DFT results

Within r2SCAN+rVV10, WMoSe3S (P-6m2) is found to have a mean phonon frequency (W) of 166 cm-1, a mean phonon frequency (Mo) of 237 cm-1, a mean phonon frequency (Se) of 197 cm-1 and a mean phonon frequency (S) of 324 cm-1. Within r2SCAN+rVV10, Ba6Te5S (#12) is found to have a mean phonon frequency (Ba) of 82 cm-1, a mean phonon frequency (Te) of 85 cm-1 and a mean phonon frequency (S) of 147 cm-1. Ca5Ir3O12 (calcium iridium oxide) (#189) was studied in r2SCAN, where its mean phonon frequency equals 347 cm-1, its Debye temperature of the mean phonon frequency equals 667 K, its widest phonon gap equals 16 cm-1, its zero point energy equals 64.6 meV/atom and its isochoric specific heat at 298 K equals 0.400 J/(g K). Ti2AlN (titanium aluminum nitride) (#160) was studied in r2SCAN, where its mean phonon frequency (Ti) equals 286 cm-1, its mean phonon frequency (Al) equals 248 cm-1 and its mean phonon frequency (N) equals 555 cm-1.